DFT results

crystal & symmetry & case & theory & remark & result \\
\hline
AuZn2Sn & P4/mmm & - & PET-MAD-S 1.6 (machine-learned potential) & without LO-TO splitting & highest optical phonon frequency at Γ 128 cm^-1 \\
Zr2SnSe6 & P-31m & - & r2SCAN+D3(BJ) & - & formation energy per atom -1.1 eV atom⁻¹ \\
Zr5MoCu2 & I4/mmm & - & OFR2 & - & mean density of states in a window of roughly ±0.2 eV centred on EF 1.198 states/eV per atom \\
Ti3Cr3C4 & P3m1 & - & mBEEF & - & total magnetic moment per atom 0.6 μ_B/atom \\
K6Fe2O5 & Cm & +1.6% uniaxial strain along [001] & DFT-r2SCAN & - & volume per atom 20 Å³ per atom \\
SnPt3Te8 & P-3m1 & - & HSE06+D3(BJ) & - & calculated energy gap 0.0 eV \\
FePd6Ru & P4/mmm & - & PBEsol+DMFT & - & maximum PM-phase persistent d-shell moment 2.980 μ_B; maximum instantaneous local moment of a d shell 3.087 μ_B \\
Mg2Hg2ZnSe5 & I-4m2 & - & DFT-r2SCAN & - & volume per atom 27 Å³ per atom \\
Sr2Ir & C2/m & - & r2SCAN-L & - & mean density of states in a window of roughly ±0.2 eV centred on EF 0.573 states/eV per atom; total-energy difference E − E_Fm-3m -37.36 meV per atom \\
Sb2PTe3 & Cm & - & r2SCAN+D3(BJ) & - & minimum first-shell coordination distance d_min of P 2.532 Å; longest P bond length in the first coordination shell 3.099 Å \\
AgCu4Sn & F-43m & - & DFT-r2SCAN & - & B0 124 GPa \\
Sb4S3Se2Te & P3m1 & -0.75% uniaxial strain along [1-100] & r2SCAN+D3(BJ) & - & volume per atom 27 Å³ per atom \\